Simulation summary

[r2SCAN meta-GGA] Y2In2SeS5 in P1: static dielectric constant = 18.7
[r2SCAN meta-GGA] La4Al3PtGe4 in C2, monoclinic: theoretical density = 6.574 g/cm³, mean nearest-neighbor separation = 2.736 angstrom, lattice parameter a = 6.165 angstrom, length of lattice vector b = 14.91 angstrom, unit cell dimension c = 6.165 angstrom, angle between the a and c axes of the conventional cell = 90.59 degrees
[r2SCAN meta-GGA] BaSr2As2 in P-3m1, trigonal (remark: doubtful: two programs disagree under PBEsol): reciprocal of the direction-averaged inverse hole effective mass = 1.322 m0
[MACE-MPA-0 (machine-learned potential)] antiperovskite Mn3PtN in Pm-3m (remark: not the ground state; without LO-TO splitting): highest phonon wavenumber at q = 0 (without LO–TO splitting) = 575 1/cm
[r2SCAN meta-GGA] BaLa2Ag3 in P4/mmm, tetragonal: formation energy per atom = -0.24 eV/atom
[DSH] Ga3B4As7 in R3m, rhombohedral: theoretical min. direct gap = 1.026 eV
[HISS] BaSrIn in F-43m, cubic: elastic constant C44 = 4.78 GPa, Hill-averaged Poisson ratio = 0.333, v_L (polycrystal) = 2.614 km/s, isotropic aggregate V_S = 1.308 km/s, Debye temperature (elastic) = 119.9 K
[r2SCAN+rVV10+SOC] Hf5BN4 in I4/m, tetragonal, external pressure of 6 GPa: electronic DOS in a window of about ±0.2 eV centered on the Fermi energy = 0.237 states/eV per atom
[r2SCAN meta-GGA] GaAlO2 in R-3m, +2.4% uniaxial strain along [1-100]: electronic DOS in a window of about ±0.2 eV centered on the Fermi energy = 0.016 states/eV per atom, strain energy E_s = 5.935 meV per atom, σ (uniaxial, tension positive) = 7.511 GPa
[vdW-DF-cx] Ba2ScTaO6 in C2/m (remark: doubtful: it includes the strain energy of another functional's geometry): formation energy per atom = -3.63 eV/atom
[PET-OMAD-S (machine-learned potential)] MgBeHg2S4 in I-42m, tetragonal: B_0 = 65 GPa
[r2SCAN meta-GGA] LaAg4Zn in Cmmm: theoretical density = 8.558 g/cm³, mean nearest-neighbor separation = 2.816 angstrom, lattice parameter a = 5.738 angstrom, length of lattice vector b = 9.400 angstrom, unit cell dimension c = 4.574 angstrom, mean first-shell distance at the Ag site = 2.937 angstrom